First-principles data

According to r²SCAN, interstitial O in amorphous InGaZnO4 (cooled at 270 K/ps) (at a site where it rests at charge 0 as a peroxide ion, with O bonded to In at 2.15 Å, In at 2.21 Å, Zn at 2.36 Å, and O bonded to Zn at 1.99 Å, Zn at 2.12 Å) (remark: a learned potential made the glass; not checked against measurements, and a related check on crystals missed; the RPA puts such levels lower in energy; one site in one model) has a trap depth Ec − Et (0/2−) of 0.74 eV.